{"formula": "reaction MoO₂Cl₂* + B* → MoO₂Cl* + BCl* on the Mo(321) surface", "xc": "RPBE//rev-vdW-DF2", "remark": "only an estimate, as no saddle converged", "transition-state energy relative to the separately adsorbed reactants [eV]": 1.24}